Compound & Space group & Theory & Remark & Formation energy referenced to the P4/nmm phases of TaSiTe and ZrSiTe [meV atom⁻¹] \\
\hline
tetragonal Si$_{4}$TaTe$_{4}$Zr$_{3}$ & I4mm, no. 107 & vdW-DF-C09 & doubtful: it includes the strain energy of another functional's geometry & 8.963 \\